Simulation summary

Q: What does transition-state theory on optB88-vdW//r2SCAN+rVV10 give for the reaction O-H* + WF6 → O-WF5* + HF at a full inhibitor layer of (dimethylamino)trimethylsilane (bound by SiMe3(NMe2) + H* → SiC3H9* + C2H7N; 2.8 per nm²) on non-crystalline SiO2 with 4.1 surface OH groups per square nanometer (1.45 nm² cell, gas at 10 Pa) (remark: not checked against measurements; one patch of a glass that a learned potential made; the slab has a lower form; with estimated vibrations)?
A: The log10 of the rate constant from the adsorbed state in s⁻¹ at 400 °C is -3.0.

Task: estimate the LAK on r2SCAN geometries result for an O atom (bonded to 2 In and 2 Zn; 3.25 Å from the defect) at an O vacancy (charge +2; the missing O was bonded to 1 Ga and 3 Zn; nearest metals Ga at 1.8 Å, Zn at 2.0 Å, Zn at 2.2 Å, Zn at 2.7 Å and In at 3.6 Å) in amorphous In-Ga-Zn oxide (In:Ga:Zn = 2:1:2) (remark: such values missed their lab check; a learned potential made the glass).
Answer: nuclear quadrupole coupling constant C_Q of ¹⁷O -2.10 MHz